Computed values

Within r²SCAN+rVV10, triclinic C10H5F3N4S [P-1, No. 2] is found to have a formation energy of -0.23 eV per atom.